DFT results

At the harmonic transition-state theory on RPBE//rev-vdW-DF2 level, C2H4* → 2 CH2* on the Si-terminated HfSi(210) surface (b < c < a) shows a decadic logarithm of the forward rate coefficient in s⁻¹ at 200 °C of -3.9, a decadic logarithm of the forward rate coefficient in s⁻¹ at 300 °C of -1.2, a decadic logarithm of the forward rate coefficient in s⁻¹ at 400 °C of 0.7, a log10 of the reverse reaction rate per site in s⁻¹ at unit coverages and 300 °C of -1.3 and a log10 of the reactive sticking coefficient at 300 °C of -14.7.

According to harmonic transition-state theory on rev-vdW-DF2, the reaction Co(tmeda)Cl2* → Co(tmeda)Cl* + Cl* on Si-terminated CoSi2(111) precovered with 8.1 Cl per nm² (1.49 nm² cell, tmeda: tetramethylethylenediamine) (remark: this method missed its lab check on clean surfaces' barriers; the surface itself rearranges; the barrier may be far too high, as the path may not begin at the reactant's lowest pose; only an estimate, as no saddle converged; may be too fast, as any rise to the separated fragments isn't counted) has a decadic logarithm of the forward rate coefficient in s⁻¹ at 200 °C of -8.3, a decadic logarithm of the forward rate coefficient in s⁻¹ at 300 °C of -4.7 and a decadic logarithm of the forward rate coefficient in s⁻¹ at 400 °C of -2.1.

At the harmonic transition-state theory on r2SCAN+rVV10//rev-vdW-DF2 level, the reaction HfH(NH2)CpCl2* → Hf(NH2)CpCl2* + H* on Hf/N-terminated HfN(100) (remark: the same calculation in rev-vdW-DF2 missed its lab check on barriers) shows a decadic logarithm of the forward rate coefficient in s⁻¹ at 200 °C of 3.5, a decadic logarithm of the forward rate coefficient in s⁻¹ at 300 °C of 5.1, a decadic logarithm of the forward rate coefficient in s⁻¹ at 400 °C of 6.3 and a log10 of the reverse reaction rate per site in s⁻¹ at unit coverages and 300 °C of 6.5.

At the harmonic transition-state theory on RPBE//rev-vdW-DF2 level, the reaction Rh(CH2CHCHCH2)(Cp)* → Rh(CH2CHCHCH2)* + (Cp)* on Rh(211) precovered with 7.3 CO per nm² (surface cell area 1.78 nm²) (remark: DFT didn't follow the whole path; may be too fast, as any rise to the separated fragments isn't counted) shows a decadic logarithm of the forward rate coefficient in s⁻¹ at 200 °C of -7.4, a decadic logarithm of the forward rate coefficient in s⁻¹ at 300 °C of -3.8, a decadic logarithm of the forward rate coefficient in s⁻¹ at 400 °C of -1.3 and a log10(sr) at 300 °C, with sr the reactive sticking coefficient without blocking by the layer of -22.4.

According to harmonic transition-state theory on RPBE//rev-vdW-DF2, SiH3CH3(ads) → SiH2CH3(ads) + H(ads) on Si-terminated IrSi(011), axes b < a < c, at an F precoverage of 5.1 nm⁻² (surface cell area 1.57 nm²) (remark: it may split as it lands) has a decadic logarithm of the forward rate coefficient in s⁻¹ at 200 °C of 9.7, a decadic logarithm of the forward rate coefficient in s⁻¹ at 300 °C of 10.1 and a decadic logarithm of the forward rate coefficient in s⁻¹ at 400 °C of 10.4.

According to harmonic transition-state theory on optB88-vdW//rev-vdW-DF2, ZrF4* + SiH3* → ZrF3* + SiH3F* on Si-terminated ZrSi2(021), indexed in the c < a < b setting (remark: the same calculation in rev-vdW-DF2 missed its lab check on barriers; the saddle is only one stage's, and another may be higher; DFT didn't follow the whole path) has a lg(kf/s⁻¹) at 200 °C, site-normalised, unit coverages of -1.5, a lg(kf/s⁻¹) at 300 °C, site-normalised, unit coverages of 1.1, a lg(kf/s⁻¹) at 400 °C, site-normalised, unit coverages of 2.9 and a log10 of the reverse reaction rate per site in s⁻¹ at unit coverages and 300 °C of 7.6.

According to harmonic transition-state theory on RPBE//rev-vdW-DF2, Mo(CO)₂(NO)* → Mo(CO)₂* + NO* on Mo(110) (remark: the barrier may be far too high, as the path may not begin at the reactant's lowest pose; no saddle, as the path falls straight to the products) has a decadic logarithm of the forward rate coefficient in s⁻¹ at 200 °C of 4.9, a decadic logarithm of the forward rate coefficient in s⁻¹ at 300 °C of 6.2, a decadic logarithm of the forward rate coefficient in s⁻¹ at 400 °C of 7.1 and a log10 of the reverse reaction rate per site in s⁻¹ at unit coverages and 300 °C of 6.5.

According to harmonic transition-state theory on RPBE//rev-vdW-DF2, Me-amd* + H2O* → HMe-amd* + OH* on the Co(0001) surface (HMe-amd: N,N'-dimethylacetamidine, Me-amd: N,N'-dimethylacetamidinate) has a lg(kf/s⁻¹) at 200 °C, site-normalised, unit coverages of 5.8, a lg(kf/s⁻¹) at 300 °C, site-normalised, unit coverages of 6.7, a lg(kf/s⁻¹) at 400 °C, site-normalised, unit coverages of 7.3 and a log10 of the reverse reaction rate per site in s⁻¹ at unit coverages and 300 °C of 10.6.